DFT results

Within PET-OMat-S (machine-learned potential), a neutral Pt vacancy in PtCu6Zn (space group P4/mmm) (32-atom cell, from the pure elements) is found to have a formation enthalpy of 1.91 eV.
Within DFT-PBEsol, a neutral lanthanum vacancy (10-fold site) in Pt2La3 (space group R-3) (30-site supercell, μ_La at the La-rich limit) (remark: doubtful: a label or description may not fit the structure that was computed) is found to have a formation enthalpy of 0.99 eV.
Within r2SCAN+D3(BJ), a neutral Zr vacancy in Hf2Zr2TaS10 (space group P-3m1) (45-atom cell, from the pure elements) is found to have a formation enthalpy of 10.32 eV.
Within DFT (r2SCAN), a neutral Se interstitial in CaMg5Se6 (space group C2/m) (36-atom cell, from the pure elements) is found to have a formation enthalpy of 2.01 eV.
A neutral palladium vacancy in PdSr2Ba2 (space group P4/mmm) (relative to the pure elements, supercell of 30 atoms) was studied in DFT-PBEsol, where its formation enthalpy equals 1.02 eV.
A neutral Se vacancy (site 3 of 3) in Ga2TeSe (space group P3m1) (36-atom cell, from the pure elements) was studied in PET-OMat-S+D3(BJ) (machine-learned potential), where its formation enthalpy equals 3.03 eV.
A neutral indium vacancy (site 3 of 3) in In3AuPd4 (space group P4/mmm) (relative to the pure elements, supercell of 32 atoms) was studied in DFT (r2SCAN) (remark: doubtful), where its formation enthalpy equals 1.27 eV.
A neutral calcium vacancy in CaI2 (space group R-3m) (36-site supercell, μ_I at the I-rich limit) was studied in PET-OMat-S+D3(BJ) (machine-learned potential), where its formation enthalpy equals 0.70 eV.
Within hybrid DFT (HSE06), a neutral Se vacancy (next to 1 Pb and 5 Sn) in PbSn4Se5 (space group C2/m) (30-atom cell, from the pure elements) (remark: doubtful: it includes the strain energy of another functional's geometry) is found to have a formation enthalpy of 2.12 eV.
A neutral Ti-on-V antisite (next to 4 Ti and 4 V) in TiV2Ir (space group F-43m) (32-atom cell, from the pure elements) was studied in r2SCAN+D3(BJ), where its formation enthalpy equals 0.15 eV.
Within DFT-PBEsol, a neutral phosphorus vacancy in Pd8BaP2 (space group C2/m) (relative to the pure elements, supercell of 33 atoms) is found to have a formation enthalpy of 3.26 eV.
Within PET-OMat-S (machine-learned potential), neutral chromium on the silicon site in Cr3Nb2Si (space group R-3m) (relative to the pure elements, supercell of 24 atoms) is found to have a formation enthalpy of 1.76 eV.
A neutral Mo vacancy in TaMoC2 (space group P-3m1) (36-atom cell, from the pure elements) was studied in r2SCAN+SOC (remark: doubtful: it includes the strain energy of another functional's geometry), where its formation enthalpy equals 4.65 eV.
Within PET-OMat-S (machine-learned potential), a neutral Zn vacancy (5-fold site) in La2Pt4Zn3Al (space group P-4m2) (30-atom cell, from the pure elements) is found to have a formation enthalpy of 0.99 eV.
A neutral hydrogen interstitial defect in Pt2Ta (space group Immm) (27-site supercell, μ_Ta at the Ta-rich limit) was studied in TM (remark: doubtful: it includes the strain energy of another functional's geometry), where its formation enthalpy equals 0.53 eV.
Within DFT-PBEsol, a neutral Ni-on-Fe antisite (next to 4 B, 1 Co, 3 Fe and 7 Ni) in Fe4CoNi3B4 (space group Amm2) (36-atom cell, from the pure elements) is found to have a formation enthalpy of 0.02 eV.